{"compound": "amorphous multicomponent oxide with In, Ga and Zn cations in a mole ratio of 1:4:1", "system": "Ga atom (bonded to 4 O; 3.19 Å from the defect) at an O vacancy holding one H (charge -1; as H on metal; the missing O was bonded to 2 Ga and 1 Zn; nearest metals Zn at 1.6 Å, Ga at 1.7 Å, Ga at 1.9 Å, Ga at 3.2 Å and Ga at 3.2 Å)", "method": "LAK on r²SCAN geometries", "remark": "such values missed their lab check; a learned potential made the glass; metals trap two of the electrons, and in HSE06 such forms are almost never as stable as charge +1", "⁷¹Ga quadrupole coupling constant (C_Q) [MHz]": -12.6}
{"compound": "amorphous oxide of Ga and Zn in the atomic ratio 5:1", "system": "Ga atom (bonded to 5 O at 1.87 to 2.07 Å), pristine, quenched model 5", "method": "r2SCAN", "remark": "such values missed their lab check; a learned potential made the glass", "⁷¹Ga quadrupole coupling constant (C_Q) [MHz]": -11.4, "asymmetry parameter η of the electric field gradient tensor": 0.37}
{"compound": "amorphous multicomponent oxide with In, Ga and Zn cations in a mole ratio of 1:2:1", "system": "Ga atom (bonded to 4 O; 3.53 Å from the defect) at an O vacancy holding one H (charge -1; as H on metal; the missing O was bonded to 2 In and 1 Ga; nearest metals Zn at 1.6 Å, Ga at 1.7 Å, In at 2.3 Å, In at 2.5 Å and In at 3.7 Å)", "method": "r2SCAN", "remark": "such values missed their lab check; a learned potential made the glass; metals trap two of the electrons, and in HSE06 such forms are almost never as stable as charge +1", "⁷¹Ga quadrupole coupling constant (C_Q) [MHz]": 11.8, "asymmetry parameter η of the electric field gradient tensor": 0.79}
{"compound": "amorphous Ga₂O₃ (a-Ga₂O₃)", "system": "Ga atom (bonded to 4 O; to 5 O without the defect; 3.41 Å from the defect) at interstitial H (charge -1; as H on metal; nearest metals Ga at 1.6 Å, Ga at 1.9 Å, Ga at 2.9 Å, Ga at 3.0 Å and Ga at 3.4 Å)", "method": "r2SCAN", "remark": "such values missed their lab check; a learned potential made the glass; usually not the lowest form at this charge; includes a lasting rearrangement of the glass", "⁷¹Ga quadrupole coupling constant (C_Q) [MHz]": 17.0, "asymmetry parameter η of the electric field gradient tensor": 0.48}
{"compound": "amorphous multicomponent oxide with In, Ga and Zn cations in a mole ratio of 1:1:4", "system": "Ga atom (bonded to 4 O; 3.60 Å from the defect) at an O vacancy (charge +2; the missing O was bonded to 2 In and 2 Zn; nearest metals Zn at 2.2 Å, Zn at 2.2 Å, Ga at 2.7 Å, In at 2.8 Å and In at 2.9 Å)", "method": "HSE06 on r²SCAN geometries", "remark": "such values missed their lab check; a learned potential made the glass", "⁷¹Ga quadrupole coupling constant (C_Q) [MHz]": -29.5}
{"compound": "amorphous multicomponent oxide with In, Ga and Zn cations in a mole ratio of 2:3:1", "system": "Ga atom (bonded to 4 O at 1.79 to 1.95 Å), pristine, quenched model 4", "method": "r2SCAN", "remark": "such values missed their lab check; a learned potential made the glass", "⁷¹Ga quadrupole coupling constant (C_Q) [MHz]": -17.8, "asymmetry parameter η of the electric field gradient tensor": 0.81}
{"compound": "amorphous oxide of In and Ga in the atomic ratio 1:2", "system": "Ga atom (bonded to 5 O; 2.08 Å from the defect) at an O vacancy (charge 0; the missing O was bonded to 2 In and 2 Ga; nearest metals In at 1.8 Å, Ga at 2.1 Å, Ga at 2.1 Å, In at 2.6 Å and Ga at 3.3 Å)", "method": "LAK on r²SCAN geometries", "remark": "such values missed their lab check; a learned potential made the glass", "⁷¹Ga quadrupole coupling constant (C_Q) [MHz]": 30.4}
{"compound": "amorphous oxide of In and Ga in the atomic ratio 1:5", "system": "Ga atom (bonded to 4 O and 1 H; to 5 O without the defect; 1.89 Å from the defect) at an O vacancy with one H 3.2 Å away (charge -1; as H on metal; the missing O was bonded to 3 Ga; the metals nearest to the vacant site are Ga at 1.6 Å, In at 1.8 Å, Ga at 2.1 Å, Ga at 3.1 Å and Ga at 3.4 Å)", "method": "HSE06 on r²SCAN geometries", "remark": "such values missed their lab check; a learned potential made the glass; metals trap two of the electrons, and in HSE06 such forms are almost never as stable as charge +1", "⁷¹Ga quadrupole coupling constant (C_Q) [MHz]": -28.4}